Computed values

Formula, Symmetry, System, Functional, Remark, ²⁹Si HFC Axx (principal value of smallest magnitude) [MHz], Median-magnitude eigenvalue of A(²⁹Si) [MHz], ²⁹Si principal hyperfine coupling constant of largest magnitude [MHz]
silicon (Si), -, "hydrogen at an interstitial site complexed with a substitutional zinc impurity, charge 0, spin 1/2, about C1 symmetry, nucleus: Si with 4 Si at 2.35 to 2.36 Å, 3.76 Å from the atom with the most spin", DFT-HSE06, probably depends on the cell's size; the isotropic part lacks core polarization, -3.90, -4.13, -15.6
β-Si3N4, P63/m, "Ge on Si's site next to a vacancy of N, charge 0, spin 1/2, on the N site with 3 Si at a mean 1.73 Å, about Cs symmetry, nucleus: Si with 3 N at 1.72 to 1.74 Å, with the most spin", DFT-HSE06, the isotropic part lacks core polarization, -508, -508, -616
3C-silicon carbide, -, "vacant silicon site complexed with a nitrogen atom occupying a carbon lattice site, 3C polytype, charge 0, spin 3/2, about C3v symmetry, nucleus: Si with 4 C at 1.88 to 1.89 Å, 4.61 Å from the atom with the most spin, mean of 6 alike", DFT-HSE06, a state with opposed spins is lower; not HSE06's ground state; the isotropic part lacks core polarization, -1.65, -1.70, -2.93